Computed values

1. thermal ALD of Ru on Ru(0001) from [RuCl2(CO)3]2, then AlH3(N(CH3)3), doses: 10 Pa for 2 s then 100 Pa for 10 s, with 5 s purges: a mean-field microkinetic model on rev-vdW-DF2 (worse than guessing on published processes) (remark: this model missed its lab check; the model has no sink for the precursor's carbon, so any that stays limits growth; some by-products' volatility is assumed; saturation is unsure, as dense layers rebuild the surface; by-products leave only because the model's crowding weakens their binding; unlimited, CVD-like growth from an endless supply of gas, off the film's composition, with solid C favoured; the co-reactant alone keeps depositing its own metal) net Ru growth per cycle (400 °C) 40 atoms/nm²